compound & symmetry & theory & result \\
\hline
As$_{2}$GaIn$_{4}$Sb$_{3}$ & No. 160 & r2SCAN meta-GGA & volume 31.2 Å3/atom \\
SeAsPO6F2 & P3 & rVV10 & CBM effective mass 1.26 m_e \\